DFT results

With harmonic transition-state theory on rev-vdW-DF2, we obtain for SiH2OH* → SiH2* + OH* on Ru(10-11) (remark: this method missed its lab check on barriers; the barrier may be far too high, as the path may not begin at the reactant's lowest pose; no saddle, as the path falls straight to the products) a log₁₀ of the forward rate constant k_f (s⁻¹) at 200 °C of 1.8, a log₁₀ of the forward rate constant k_f (s⁻¹) at 300 °C of 3.5, a log₁₀ of the forward rate constant k_f (s⁻¹) at 400 °C of 4.8 and a log10(k_rev/s⁻¹) at 300 °C, per site at unit coverages of 7.8.
Calculations on an O atom (bonded to 3 Ga; 3.63 Å from the defect) at interstitial H (charge -1; as H on metal; nearest metals Ga at 1.6 Å, Ga at 1.7 Å, Ga at 2.9 Å, Ga at 3.1 Å and Ga at 3.2 Å) in amorphous oxide with a metal composition of In:Ga:Zn = 1:4:1 with DFT-r2SCAN (remark: not checked against measurements; a learned potential made the glass; usually not the lowest form at this charge; without the cell's charged background, about 0.2 eV higher per unit of positive charge; with the core hole its sign may differ) yield an initial-state O 1s core-level shift (CLS) from the mean O binding energy in the defect-free film of 0.00 eV and an O 1s binding energy shift without final-state effects, relative to the same atom in the absence of the defect of -0.22 eV.
Calculations on the reaction C2H3O2* → CH3* + CO2 at a full inhibitor layer of acetic acid (bound by AcOH → C2H3O2* + ½ H2; 6.8 per nm²) on clean Co(0001) (1.47 nm² surface unit cell) with r2SCAN+rVV10 (remark: this method missed its lab check on layers' densities and losses; other bonds change too) yield an activation barrier of 2.37 eV, a reaction energy ΔE, products in the adsorbed state of 1.44 eV, a reaction energy with products at infinite separation of 1.48 eV and a desorption energy E_des of the gas-phase product of 0.04 eV.
Calculations on hydrogen in an interstitial position complexed with the oxygen self-interstitial in α-quartz SiO2 [P3221, No. 154] (charge 0, spin 1/2, about C1 symmetry, nucleus: Si with 4 O at 1.59 to 1.63 Å, 3.14 Å from the atom with the most spin) with DFT-HSE06 (remark: the isotropic part lacks core polarization) yield an isotropic part of the ²⁹Si hyperfine tensor of 2.00 MHz and a ²⁹Si anisotropic hyperfine parameter b (with A∥ = a + 2b) of 0.34 MHz.
Calculations on an In atom (neighbours O at 2.08, 2.12, 2.19, 2.29 and 2.40 Å; nearest metal Zn at 3.35 Å; 4.86 Å from the defect) at an O vacancy (charge +1; the missing O was bonded to 1 Ga and 3 Zn; nearest metals Ga at 1.8 Å, Zn at 1.9 Å, Zn at 2.4 Å, Zn at 2.4 Å and Zn at 3.3 Å) in amorphous oxide with a metal composition of In:Ga:Zn = 2:1:3 with DFT-r2SCAN (remark: a learned potential made the glass; it may ionize in a larger cell; this form is never the stable one in HSE06) yield an integrated s spin density within the atom's PAW sphere of 0.003 electrons, a p-orbital spin population in the atom's PAW sphere of 0.002 electrons and a d-projected spin population within the atomic PAW sphere of 0.001 electrons.
With ωB97X-D3(BJ), we obtain for the gas-phase protolysis Nb((CH3)3CN)(N(CH3)2)3 + HCl → Nb((CH3)3CN)(N(CH3)2)2Cl + HN(CH3)2 a ΔS of reaction at 1 bar and 298 K of 33.6 J/(mol K) and a ZPE correction to ΔH_rxn of 15.3 kJ mol⁻¹.
With ωB97M-V//r2SCAN+rVV10, we obtain for HNMe2 adsorbed on 4H-SiC(0001), with one OH on each top Si atom (molecularly adsorbed at 1.02 per nm²) (remark: not checked against measurements; an idealized termination) an electronic adsorption energy ΔE_ads, exothermic negative of -0.57 eV.
With r2SCAN+rVV10, we obtain for a Cl atom (in Cl5Si2; bonded to Si; accepting an H bond from O; Cl-Si 2.19 Å; one of 3 alike) of the adsorbed product of the step O-H* + Si2Cl6 → O-Si(SiCl3)Cl2* + HCl (SiCl3 = trichlorosilyl) on hydroxylated α-Al2O3(0001), with 15.3 bridging OH per nm² (coverage 0.73 per nm²) (remark: the product may have lower forms) a H···A distance as acceptor A in O–H···A of 2.18 Å and a vertical offset Δz from the highest non-H atom of the pre-adsorption surface of 2.5 Å.